DFT results

Task: estimate the PBEsol result for Nb2RuB2 [P4/mnc].
Answer: volume 11.7 Å³/atom